First-principles data

r2SCAN run on Ac3NpP2N8 (P-3m1, trigonal) finished: field gradient Vzz (P) = -4.32 ×10²¹ V/m², field gradient's asymmetry (P) = 0.00
r2SCAN run on CrIr2Pd (R-3m) finished: states at the Fermi level per eV per atom of its element (Cr 3d) = 0.56, states at the Fermi level per eV per atom of its element (Ir 5d) = 0.82, states at the Fermi level per eV per atom of its element (Pd 4d) = 0.86
r2SCAN run on ScNi3B2 (Imma, orthorhombic) finished: energy of formation = -0.56 eV per atom
r²SCAN+U run on Cs2Pu2O7 (C2/m) finished: nearest neighbours (Pu–O) = 1.81 Å, nearest neighbours (Cs–O) = 2.97 Å
r2SCAN run on MnAlCr2Se6 (R3, rhombohedral) finished: mean Bader charge (Mn) = 1.20 e, mean Bader charge (Al) = 2.21 e, mean Bader charge (Cr) = 1.26 e, mean Bader charge (Se) = -0.99 e
r2SCAN run on Sc2Zr3In3 (Pmmm) finished: mean Bader basin volume (Sc) = 13.2 Å³, mean Bader basin volume (Zr) = 21.9 Å³, mean Bader basin volume (In) = 28.9 Å³
r²SCAN+rVV10 run on BaLaSe2 (R-3m) finished: absorption of a small sphere in water (400 to 700 nm) = 8.3 μm²/μm³, absorption of a small sphere in water (700 to 1350 nm) = 30 μm²/μm³
r²SCAN+rVV10 run on KBiMgS3 (P2_1/m, monoclinic) finished: nearest neighbours (Mg–S) = 2.43 Å, nearest neighbours (Bi–S) = 2.59 Å, nearest neighbours (K–S) = 3.20 Å
r2SCAN run on LiLa2RuO6 (P2_1/c, monoclinic) finished: mean electron mass = 3.10 electron masses
HSE06 run on rhenium trioxide fluoride (P2/c, monoclinic) finished: calculated band gap = 4.53 eV
r²SCAN+rVV10 run on TlAgScCl6 (C2, monoclinic) finished: energy of formation = -1.56 eV per atom
r2SCAN run on Sr2AuGa (P21/m) finished: elastic constant (C11) = 57.0 GPa, elastic constant (C12) = 33.4 GPa, elastic constant (C13) = 20.1 GPa, elastic constant (C22) = 54.9 GPa, elastic constant (C23) = 30.5 GPa, elastic constant (C33) = 50.6 GPa
r2SCAN run on BaPdSi2 (Cmcm, orthorhombic) finished: resistivity times mean free path along worst axis = 40.3 ×10⁻¹⁶ Ω m²
r²SCAN+rVV10 shifted to the HSE06 gap run on LaAgTe2 (P2_1/c, monoclinic) finished: refractive index at 589 nm (at 18° from a) = 3.73, refractive index at 589 nm (along b) = 4.01, refractive index at 589 nm (at 12° from c) = 4.05
r2SCAN run on Mg2Cu2Zn (C2/c) finished: field gradient Vzz (Mg) = 0.76 ×10²¹ V/m², field gradient's asymmetry (Mg) = 0.84, quadrupole coupling size (Mg) = 3.66 MHz, highest NQR line (Mg) = 0.995 MHz, field gradient Vzz (Cu) = -4.11 ×10²¹ V/m², field gradient's asymmetry (Cu) = 0.78
r2SCAN run on SrGa2As2 (P2/m, monoclinic) finished: bulk over shear modulus = 1.40, longitudinal sound speed = 4.65 km/s, transverse sound speed = 2.81 km/s, mean sound speed = 3.11 km/s, Debye temperature = 319 K, minimum lattice thermal conductivity = 0.68 W/(m K)
r2SCAN run on Sr2Ag3 (Immm) finished: absorption of a small sphere in water (400 to 700 nm) = 40 μm²/μm³, absorption of a small sphere in water (700 to 1350 nm) = 6.4 μm²/μm³
r2SCAN run on La2Mg17Ru4 (I-42m, tetragonal) finished: states at the Fermi level = 0.49 per eV per atom
r²SCAN shifted to the HSE06 gap+SOC run on K3BiTe3 (P2_13, cubic) finished: refractive index at long wavelengths = 2.49, electronic permittivity = 6.19, refractive index at 589 nm = 2.99, onset of direct absorption at 1 per μm = 1.79 eV, calculated onset above band gap = 0.07 eV, onset of direct absorption at 10 per μm = 1.93 eV
r2SCAN run on LaRuGa2 (Pnma) finished: colour CIELAB (L*) = 77, colour CIELAB (a*) = 1, colour CIELAB (b*) = 0.00, colour CIELAB (C*) = 1
r2SCAN run on HfZr2TiN (P4/mmm, tetragonal) finished: field gradient Vzz (N) = -1.50 ×10²¹ V/m², field gradient's asymmetry (N) = 0.00, quadrupole coupling size (N) = 0.744 MHz, highest NQR line (N) = 0.558 MHz
r2SCAN run on Ca3LaPt2 (Pmc2_1, orthorhombic) finished: field gradient Vzz (La) = 4.76 ×10²¹ V/m², field gradient's asymmetry (La) = 0.49, quadrupole coupling size (La) = 23.7 MHz, highest NQR line (La) = 4.95 MHz
r2SCAN run on Ba4CaB3N6 (Im-3m, cubic) finished: wavelength (dip in reflectance) = 590 nm, reflectance (dip in reflectance) = 8 %
r2SCAN run on Ba2MgZn4Sn3 (P-4m2) finished: quadrupole coupling size (Mg) = 6.55 MHz, highest NQR line (Mg) = 1.96 MHz